Simulation summary

formula; symmetry; case; method; remark; theoretical energy band gap [eV]; lab value
Tl2Ge5S6; P2_1, no. 4; -; hybrid DFT (HSE06); -; 0.63; -
V-W-Sn compound VW5Sn; I4/mmm, no. 139; -; DFT (r2SCAN); -; 0.00; -
gadolinium indium selenide GdIn7Se20; P2_1, no. 4; -; hybrid DFT (HSE06); -; 1.96; -
zirconium aluminum oxide Zr3Al2O; P4_132, no. 213; -; hybrid DFT (HSE06); -; 0.00; -
Er-Mg-Ni compound ErMgNi; P-62m, no. 189; no spin; DFT (r2SCAN); 4f levels left out; 0.00; -
Ag3Mg2AsO6; P3_112, no. 151; -; hybrid DFT (HSE06); -; 2.18; -
lead hafnium sulfide PbHfS3; Pnma, no. 62; -; hybrid DFT (HSE06); -; 2.16; -
Fe2W2MoO12; Pbcn; -; r²SCANh; -; 3.57; -
magnesium gallium nitride MgGa2N2; R-3m, no. 166; -; DFT (r2SCAN); -; 1.89; -
bismuth indium telluride Bi3InTe6; R3m, no. 160; -; hybrid DFT (HSE06); -; 0.51; -
sodium zinc orthosilicate (Na2ZnSiO4); Pc, no. 7; -; DFT (r2SCAN); -; 3.88; -
Hf8Zr8C12F9; P-3m1, no. 164; -; DFT (r2SCAN); -; 0.00; -
calcium magnesium tin telluride CaMgSnTe3; P3m1, no. 156; -; hybrid DFT (HSE06); -; 1.18; -
RbSbO3; R-3; -; PBE0; -; 5.26; -
LaRuOsSi2; I-4m2; -; DFT (r2SCAN); -; 0.00; -
B1 sodium hydride; -; -; hybrid DFT (HSE06); -; 4.90; -
calcium tin nitride CaSn2N2; R-3m, no. 166; -; hybrid DFT (HSE06); -; 1.87; -
Hg2Zn2Se3S; C2, no. 5; -; DD-r²SCANH with spin-orbit coupling; -; 1.16; -
BaCdSiTe4; I222, no. 23; -; r²SCAN+rVV10; -; 0.94; -
rubidium copper telluride RbCu3Te2; P-3m1, no. 164; -; DFT (r2SCAN); -; 1.36; -
zeta-niobium pentoxide; -; -; hybrid DFT (HSE06); -; 4.11; Nb2O5 (phase not stated): band gap = 3.4 eV (n-type)
AgPdTeO6; P-31c, no. 163; -; DFT (r2SCAN); -; 0.00; -
zinc titanium sulfide Zn12TiS13; I-4, no. 82; -; hybrid DFT (HSE06); -; 1.66; -
copper beryllium germanide Cu7BeGe; Cm, no. 8; -; DFT (r2SCAN); -; 0.00; -